DFT results

| Crystal | Space group | Case | Theory | Remark | Result |
|---|---|---|---|---|---|
| carbon (C) | Fd-3m, #227 | Rh at a substitutional site (Rh_C), ground-state structure at each charge state q | HSE06 | - | charge-state transition level (+/0) referenced to the VBM 2.88 eV; shift per unit pressure of the (+1/0) defect level measured from the valence band edge, ET − EV 3 meV/GPa; d[EC − ε(+1/0)]/dP 2 meV/GPa |
| silicon (Si) | - | F at a substitutional site (F_Si) | G₀W₀@r2SCAN + r2SCAN relaxation energies | not converged with the cell's size; not checked against measurements | charge-state transition level (+/0) referenced to the VBM 0.61 eV; charge-state transition level (0/-) referenced to the VBM 1.14 eV |
| 4H-silicon carbide | - | F–C defect pair (F_C–C_Si), ground-state structure at each charge state q | DD-r2SCAN | not checked against measurements | charge-state transition level (+/0) referenced to the VBM 2.17 eV; shift per unit pressure of the (+1/0) defect level measured from the valence band edge, ET − EV 1 meV/GPa; d[EC − ε(+1/0)]/dP 2 meV/GPa |
| tetragonal PbTiO3 | P4mm | Cr on Pb's site | DD-RSH-CAM | less sure for a partly filled d or f shell; this method missed its lab check | charge-state transition level (3+/+) referenced to the VBM 0.41 eV; charge-state transition level (3+/+) under the CBM 3.47 eV; charge-state transition level (+/0) referenced to the VBM 1.35 eV; charge-state transition level (+/0) under the CBM 2.53 eV |
| wurtzite beryllium oxide | P6_3mc, #186 | B substitutional on O (B_O) | HSE06 | the host's gap may be too narrow | charge-state transition level (2-/3-) referenced to the VBM 7.25 eV; charge-state transition level (2-/3-) under the CBM 2.32 eV |
| aluminum nitride (AlN) | - | Ru substitutional on Al (Ru_Al), net spin moment: 0 μB for charge +1, 1 μB for charge 0 | HSE06 | - | charge-state transition level (+/0) referenced to the VBM 2.77 eV; charge-state transition level (+/0) under the CBM 2.82 eV |
| oxygen interstitial defect in amorphous In-Ga-Zn oxide of metal composition In:Ga:Zn = 10:1:1 | - | mean value over the sites | HSE06 | a learned potential made the glass; not checked against measurements, and a related check on crystals missed | charge-state transition level (0/2-) referenced to the VBM 1.48 eV |
| gallium arsenide (GaAs) | - | Ru substitutional on Ga (Ru_Ga), net spin moment: 1 μB for charge 0, 2 μB for charge -1 | DD-r2SCAN | the spin is unsure | charge-state transition level (0/-) referenced to the VBM 1.09 eV; charge-state transition level (0/-) under the CBM 0.26 eV |
| N on O's site in free-standing monolayer SnO | - | - | r2SCAN+rVV10 | an unsure charge correction; such values missed their lab check | charge-state transition level (-/2-) referenced to the VBM 4.16 eV; charge-state transition level (-/2-) under the CBM -0.74 eV; (-1/-2) charge transition level relative to the vacuum level -1.70 eV |
| hafnon (hafnium silicate) | - | H–vacancy defect pair (H_i–Vac_O), ground-state structure at each charge state q | DD-r2SCAN | a doubtful electronic state; not checked against measurements | charge-state transition level (-/2-) referenced to the VBM 6.86 eV; shift per unit pressure of the (-1/-2) defect level measured from the valence band edge, ET − EV 21 meV/GPa; d[EC − ε(-1/-2)]/dP 3 meV/GPa |
| S-substitutional Sn in freestanding ML 1T-HfS2 | - | - | r2SCAN+rVV10+SOC | depends on the cell's size; such values missed their lab check | charge-state transition level (+/0) referenced to the VBM 1.36 eV; charge-state transition level (+/0) under the CBM 0.21 eV; (+1/0) charge transition level relative to the vacuum level -5.29 eV |
| InGaZnO4 | P2/m | Hf on In's site next to a vacancy of O, with its cations ordered, on the In site with 6 O neighbours at a mean 2.19 Å and the O site with 1 Ga + 3 In neighbours at a mean 2.15 Å, net spin 1 μB at charge +2 and 0 μB at charge +1, in a metastable form at charge +1 | HSE06 | one charge is never the lowest (negative U); the pair isn't bound at some charges | charge-state transition level (2+/+) referenced to the VBM 2.57 eV; charge-state transition level (2+/+) under the CBM 0.45 eV |
| monoclinic HfO2 | P21/c | interstitial Mo, net spin 1 μB at charge +5 and 2 μB at charge +4 | HSE06 | the spin is unsure; an unsure charge correction | charge-state transition level (5+/4+) referenced to the VBM 1.30 eV; charge-state transition level (5+/4+) under the CBM 4.42 eV |
| orthorhombic tantalum(V) nitride | - | Cu in an interstitial position (Cu_i) | r2SCAN with HSE06 band edges | a lower state may be missing; less sure for a partly filled d or f shell | charge-state transition level (3+/2+) referenced to the VBM 0.33 eV; charge-state transition level (3+/2+) under the CBM 1.94 eV; charge-state transition level (2+/+) referenced to the VBM 0.57 eV; charge-state transition level (2+/+) under the CBM 1.70 eV |
| hexagonal cadmium sulfide | - | As substitutional on S (As_S) | DD-RSH-CAM | an unsure finite-size correction; this method missed its lab check | charge-state transition level (5+/3+) referenced to the VBM 0.48 eV; charge-state transition level (5+/3+) under the CBM 2.33 eV |
| hexagonal lanthanum oxide | P-3m1, #164 | H–H defect pair (H_i–H_i), ground-state structure at each charge state q | DD-r2SCAN | not checked against measurements | charge-state transition level (2+/0) referenced to the VBM 3.49 eV; shift per unit pressure of the (+2/0) defect level measured from the valence band edge, ET − EV -46 meV/GPa; d[EC − ε(+2/0)]/dP 49 meV/GPa |